Calculated properties

substitutional Au on the S site in freestanding 2H-WS2 monolayer was studied in r2SCAN+rVV10, where its favoured charge state q for EF in the middle of the gap equals 0.00 e.
substitutional Fe on the Mo site in freestanding 2H-MoS2 monolayer was studied in dielectric-dependent range-separated hybrid r2SCAN (remark: a charge is only barely stable), where its favoured charge state q for EF in the middle of the gap equals 0.00 e, its largest stable q (signed) equals 1 e and its q_min (stable charge states) equals -2 e.
2V_S (adjacent, same sublayer) in free-standing monolayer 1T-ZrS2 was studied in dielectric-dependent range-separated hybrid r2SCAN (remark: a further charge may be stable), where its favoured charge state q for EF in the middle of the gap equals 2 e, its largest stable q (signed) equals 2 e and its q_min (stable charge states) equals 0.00 e.
Within dielectric-dependent range-separated hybrid r2SCAN, oxygen occupying one selenium site in a single layer of 2H-WSe2 in vacuum with both in-plane lattice constants expanded by 4% is found to have a favoured charge state q for EF in the middle of the gap of 0.00 e and an exclusively stable charge state of 0.00 e.
Ti adatom on freestanding monolayer 1T-ZrSe2 was studied in r2SCAN+rVV10 (remark: a further charge may be stable), where its favoured charge state q for EF in the middle of the gap equals 1 e.
Y on Hf's site in free-standing monolayer 1T-HfS2 was studied in dielectric-dependent range-separated hybrid r2SCAN, where its favoured charge state q for EF in the middle of the gap equals -1 e, its largest stable q (signed) equals 1 e and its q_min (stable charge states) equals -1 e.
substitutional Ni on the Se site in freestanding 2H-MoSe2 monolayer was studied in HSE06, where its favoured charge state q for EF in the middle of the gap equals 0.00 e, its largest stable q (signed) equals 1 e and its q_min (stable charge states) equals -1 e.
Within HSE06, Ir on Mo's site in free-standing monolayer 2H-MoTe2 is found to have a favoured charge state q for EF in the middle of the gap of 0.00 e, a largest stable q (signed) of 1 e and a q_min (stable charge states) of -1 e.